* CH3C(CH2)C(C)CH2* → CH2C(C)C(CH2)CH2* + H* on Ru(10-15): rev-vdW-DF2 carbon-hydrogen distance in the activated complex (bond being broken) 1.55 Å, magnitude of the imaginary vibrational wavenumber at the saddle point, slab kept rigid 931 cm⁻¹, Bader charge on the adsorbate in the transition state (net) -0.89 e, ZPE(TS) − ZPE(reactant state) -0.15 eV